- C$_4$H$_{12}$F$_4$O$_2$Te$_2$Ge$_2$ in P$\bar{1}$, no. 2, 4.5 GPa: r²SCAN+rVV10+SOC volume per atom 10 Å^3/atom
- HfTaSi4C6 in Cm: SG4 volume per atom 12 Å^3/atom
- Al$_4$NP$_2$Sb in Pmm2, no. 25: GGA-PBEsol volume per atom 19 Å^3/atom
- AlLaSe$_3$ in R$\bar{3}$c, no. 167: r²SCAN volume per atom 24 Å^3/atom